First-principles data

Task: estimate the DFT-HSE06 result for a (10-10) slab of Rb2LiTiCl6 in P-3m1 (6.0 Å thick).
Answer: surface energy 0.1 J/m²

Task: estimate the DFT-r2SCAN result for HfTiZr2Ni2Si6 in Cm.
Answer: density 6.153 g/cm³, mean distance to the nearest neighbour 2.569 Å, lattice constant a 7.399 Å, lattice constant b 7.297 Å, lattice constant c 7.181 Å and β of the conventional cell 104.7 °